Formula; Symmetry; Theory; V/N [Å³ per atom]
TaP2; C2/m; PBEsol; 15.6